Computed values

trigonal CdGeTeO₆ [P312], neutral tellurium self-interstitial (Teᵢ), 27-atom cell, from the pure elements | r2SCAN | formation energy 5.07 eV
ilmenite-type ZnSiO₃, cobalt dopant on a zinc site (CoZn), 1 in 8 | BLYP+U | net spin moment of the cell 3 μB | largest spin moment on one atom 2.772 μB